Q: What does RPBE//rev-vdW-DF2 give for CH3C(CH2)OH adsorbed on Ir(100) (remark: the same calculation in rev-vdW-DF2 missed its lab check on binding energies)?
A: The Gibbs free energy change on adsorption (harmonic) at 200 °C and 10 Pa is 0.77 eV, the Gibbs free energy change on adsorption (harmonic) at 300 °C and 10 Pa is 1.06 eV and the Gibbs free energy change on adsorption (harmonic) at 400 °C and 10 Pa is 1.34 eV.

Q: What does r²SCAN give for an As dangling bond (backed by two Ga) with added OH near the interface of Al2O3 on As-terminated GaAs(001) (0.7 Å deep in GaAs, interface 1, top As-terminated GaAs(001)/Al₂O₃ interface) (remark: one site in one model; the site was built around H, so may be tight; a lower structure may be missing; the passivant doesn't stay bonded at the defect; the defect moves or rebonds away from this site; not checked against measurements)?
A: The free-radical OH binding energy (positive for binding), total charge 0 unchanged is 4.43 eV, the Eb(OH) relative to the isolated OH radical, Eb > 0 if bound, EF = EV of GaAs is 3.69 eV, the energy released on binding a free OH radical, Fermi level at the middle of the GaAs band gap is 4.12 eV and the OH dissociation energy to the free OH radical, Fermi level at the conduction-band edge of GaAs is 4.04 eV.

Task: estimate the HSE result for the Ca_Hf–Nb_Hf complex in monoclinic hafnia (charge -2, spin 1/2, about C1 symmetry, nucleus: O with 1 Nb at 2.03 Å and 2 Hf at 2.06 to 2.11 Å, 2.03 Å from the atom with the most spin).
Answer: smallest-magnitude principal value of the ¹⁷O hyperfine tensor -4.38 MHz, intermediate-magnitude principal value of the ¹⁷O hyperfine tensor 6.15 MHz, largest-magnitude principal value of the ¹⁷O hyperfine tensor 7.80 MHz and core-polarization contribution to the ¹⁷O isotropic hyperfine coupling constant 1.31 MHz

Task: estimate the harmonic transition-state theory on r2SCAN+rVV10//rev-vdW-DF2 result for the reaction Ru(dmbd)(CO)3* + O* → Ru(dmbd)(CO)2* + CO2* on Ru(10-15) (dmbd: 2,3-dimethylbutadiene) (remark: the same calculation in rev-vdW-DF2 missed its lab check on barriers; a bond is so stretched that an adsorbate may be little more than its pieces; the barrier may be far too high, as the path may not begin at the reactant's lowest pose; only an estimate, as no saddle converged).
Answer: common logarithm of the rate constant of the back reaction in s⁻¹ per site, at 300 °C and unit coverages -1.9

Q: What does PBEsol on r2SCAN geometries give for vacancy-mediated migration of Cr in nickel monoaluminide (NiAl) in Pm3̄m (Ni sublattice, paired with V_Ni, rich limits at the elemental references or the onset of spontaneous vacancy formation, other compounds not considered) (remark: the same calculation in r2SCAN missed its lab check; an upper bound; diffusion in real samples may be far faster)?
A: The activation energy of diffusion with equilibrium vacancies, Ni-rich is 3.75 eV and the activation energy of diffusion with equilibrium vacancies, Al-rich is 2.63 eV.

Q: What does rev-vdW-DF2 give for the reaction Rh(CH2CHCH2)3* → Rh(CH2CHCH2)2(CH2CHCH)* + H* on Rh(111) (remark: the barrier may be far too high, as the path may not begin at the reactant's lowest pose; it probably has a faster way to split)?
A: The ΔE_ZPE‡ for the forward reaction is -0.09 eV.

Q: What does harmonic transition-state theory on RPBE//rev-vdW-DF2 give for the reaction Ti(C6H6)2* → Ti(cyclo[CCHCHCHCHCH])(C6H6)* + H* on Si-terminated C54-TiSi2(111) precovered with 1.7 C6H6 per nm² (lateral cell area: 1.82 nm²) (remark: the barrier may be too low, as DFT didn't follow the whole path; may be too fast, as any rise to the separated fragments isn't counted; the reactant is unbound in this method, so this means little)?
A: The lg(k_fwd/s⁻¹) at 200 °C is 3.2, the lg(k_fwd/s⁻¹) at 300 °C is 4.7 and the lg(k_fwd/s⁻¹) at 400 °C is 5.8.

Q: What does PBE0-D3(BJ)/SMD//B3LYP-D4 give for the aqueous cleavage of the Si-O bond of Si(OH)F2-OSiH3 (a cluster model of SiO2) by HF (no further explicit waters, etchant at 1 mol/L, associative path) (remark: this method missed its lab check)?
A: The Gibbs energy of activation at 25 °C taken as the largest increase from the reactants or any preceding minimum is 96.0 kJ mol⁻¹ and the log10 of the pseudo-first-order Eyring rate constant per bond in s⁻¹ at 25 °C and 1 mol/L etchant is -4.0.